Calculated properties

r²SCAN gives a pair of substitutional Ag and S atoms on the Cu sublattice of cubic Cu (Fm-3m) (108-site cell, d = 2.79 Å (sites 2.53 Å apart), no host neighbours in common) a minimum S-Cu distance of 2.35 Å and a displacement of S from the ideal lattice site of 0.27 Å.